Simulation summary

compound  case  functional  remark  result
free-standing ZrO2 slab (parent phase: polar orthorhombic Pca21, orientation: (011), cation layers: 8)  polar axis c, at -3% biaxial strain, with 1 × (OH⁻ added on the positive face and H⁺ added on the negative face) per 36 Å² cell  HSE06 on r2SCAN+rVV10 geometries  this method missed its lab check; it may have no barrier to the lower form; sensitive to the arrangement of H; only metastable; the k-mesh can miss a band edge  bulk-referenced IP on the positive side of the polarization 8.09 eV; ionisation energy from the bulk band edge (polarisation's negative face) 6.85 eV
a free-standing (111) film of 5 cation layers cut from cubic P-43m HfO2  at -3% biaxial strain, bare, held to its symmetry  one-shot HSE06 on r2SCAN+rVV10 orbitals and geometries  this method missed its lab check; keeps its phase only while its symmetry is held; the k-mesh can miss a band edge  bulk-referenced IP on the positive side of the polarization 8.07 eV; ionisation energy from the bulk band edge (polarisation's negative face) 8.65 eV
free-standing Hf0.5Zr0.5O2 slab (parent phase: polar orthorhombic Pca21, orientation: (001), cation layers: 4)  polar axis c, Hf and Zr in alternate planes, with 1 × (F⁻ added on the positive face and O replaced by F on the negative face) per 26 Å² cell  r2SCAN+rVV10  not checked against measurements; the k-mesh can miss a band edge  ionization potential (IP) on the positive-polarization side 6.37 eV; ionization potential of the negatively polarized surface 7.38 eV; electron affinity (EA) on the face with positive polarisation charge 2.68 eV; electron affinity (negative polarization face) 3.69 eV; computed VBM–CBM gap (counting any surface states) 3.7 eV